DFT results

r2SCAN meta-GGA predicts that tetragonal Zn3WN4 [I-42m] has an effective mass of electrons of 0.66 m_e.
r2SCAN meta-GGA predicts that cubic Li9NTe3 [Pm-3m] has an effective mass of electrons of 0.32 m_e.
r2SCAN meta-GGA gives tetragonal Sc2InAlN4 [P4mm] an effective mass of electrons of 0.31 m_e.
r2SCAN+D3(BJ) gives InAl4P5 [Imm2] (remark: doubtful) an effective mass of electrons of 0.34 m_e.
r2SCAN meta-GGA predicts that triclinic Lu3AuO6 [P-1] has an effective mass of electrons of 1.68 m_e.
DFT (PBEsol) predicts that trigonal MgZn5Se6 [P3m1] has an effective mass of electrons of 0.10 m_e.
DFT-LDA gives tetragonal Hf2SnGeO8 [I-4m2] an effective mass of electrons of 0.42 m_e.
r2SCAN meta-GGA gives tetragonal BaSrCl4 [P4/mmm] (periodic 1/1 multilayer) (remark: doubtful: two programs disagree under PBEsol) an effective mass of electrons of 0.75 m_e.
DFT (PBEsol) gives trigonal La2CF2 [P-3m1] an effective mass of electrons of 0.65 m_e.
TASK predicts that monoclinic Hf3Te2SeH3I3 [Cm] (remark: doubtful) has an effective mass of electrons of 0.82 m_e.
r2SCAN meta-GGA predicts that MgCdO2 [Pmmn] has an effective mass of electrons of 0.25 m_e.
HISS+SOC gives Cu2Hg2Sc2TeS5 [P1] an effective mass of electrons of 0.34 m_e.
r2SCAN+D3(BJ) predicts that cubic BaSrSi4 [F-43m] has an effective mass of electrons of 0.16 m_e.
TM gives ScInS2 [R-3m] an effective mass of electrons of 0.81 m_e.
r2SCAN meta-GGA predicts that rhombohedral SiSbTe3 [R-3] has an effective mass of electrons of 0.14 m_e.
mBJ predicts that orthorhombic B3NP2 [Imm2] has an effective mass of electrons of 0.39 m_e.